Computed values

Task: estimate the r2SCAN result for the (110) Ti2Cr2ZnSi7 surface [C2/c, monoclinic].
Answer: surface energy per unit area 1.4 J m-2

Q: What does HSE06, as a correction to r2SCAN+rVV10 give for the (0001) NaPrTe2 surface [R-3m, rhombohedral] (remark: about 1.4 eV more on a face of like energy; 4f levels left out)?
A: The HSE06 ionization potential is 3.81 eV and the depth of the HSE06 conduction band minimum below the vacuum level is 2.09 eV.